| Crystal | Space group | Case | Functional | WF [eV] |
|---|---|---|---|---|
| TiRh₃ | - | thin film exposing the (111) face, approximately 13 Å thick, with Ir on the outermost Rh sites | r²SCAN | 5.01 |
| ZrTaIr2 | P4/mmm | (110) surface, 4.2 Å film | HSE | 4.05 |
| Ti₄GaAlN₂(112̄0) surface | P6̄m2, no. 187 | 7.4 Å thick film | HSE | 3.17 |
| IrB (iridium monoboride) | - | thin film exposing the (100) face, thickness ≈ 8 Å | TM | 5.14 |